Calculated properties

| Crystal | Space group | System | Method | Remark | Result |
|---|---|---|---|---|---|
| RuCu | I41/amd, tetragonal | - | GGA-PBEsol | - | phonon-limited resistivity at 300 K 23 μΩ cm |
| Ca3Cu2Zn2P4 | P-3m1 | -4.5% uniaxial strain along [0001], other dimensions held | GGA-PBEsol | - | energy relative to the unstrained cell 13.10 meV/atom; uniaxial stress, positive in tension -5.333 GPa |
| ordered Ge0.125Si0.875 | R3m, rhombohedral | - | PBE0 | - | computed band gap 1.8 eV |
| Nb4Rh | R-3m, rhombohedral | - | HSE | - | computed band gap 0.0 eV |
| CuAgHgSnS4 | I-4 | - | GAM | - | lowest optical phonon at the zone centre (negative if imaginary) 38.96 cm⁻¹ |
| α-BiFeO3 | - | under uniaxial strain of -0.5% in the [0001] direction | DD-PBE0 | - | computed band gap 2.0 eV |
| Pb2ZnSnS4 | Pmm2, orthorhombic | - | PET-MAD-S 1.6 (machine-learned potential) | - | energy of formation -0.6 eV/atom |
| Mg5ZnO6 | P-3m1, trigonal | biaxially strained by +1.5% in the (0001) plane | r²SCAN | - | volume 10 Å³/atom |
| CsAgMgTe2 | I-4m2, tetragonal | - | GGA-PBEsol | - | static permittivity 11 |
| 2H-YCuO2 | P63/mmc, hexagonal | - | HSE06+BSE | - | binding energy of the lowest direct exciton 1.075 eV; energy of the lowest bright exciton 3.481 eV; refractive index at 589 nm with excitons 2.348 |
| rocksalt MgSe | - | under uniaxial strain of -3% in the [111] direction | HSE | - | volume 20 Å³/atom |
| KBeSb | P63/mmc, hexagonal | - | GGA-PBEsol | - | elastic constant C13 7.72 GPa; elastic constant C33 45.20 GPa; elastic constant C44 14.79 GPa; Poisson's ratio (Hill average) 0.203; longitudinal speed of sound in a polycrystal 4.364 km/s; transverse speed of sound in a polycrystal 2.663 km/s |
| MgHfCoGa | F-43m, cubic | - | GGA-PBEsol | - | volume 15 Å³/atom |
| MnAlH6 | R-3 | - | HSE03 | doubtful: it relaxed to a cell whose proportions differ from the given one's by over 8% | lowest optical phonon at the zone centre (negative if imaginary) 166.6 cm⁻¹ |
| ordered Sn0.25Si0.75 | P3m1, trigonal | at p = 1 GPa | r²SCAN | - | change in volume -1.258 % |
| HgF | I4/mmm, tetragonal | at p = 4 GPa | DFT-LDA | doubtful: it relaxed to a cell whose proportions differ from the given one's by over 8%; without LO-TO splitting | top optical phonon 340 cm-1 |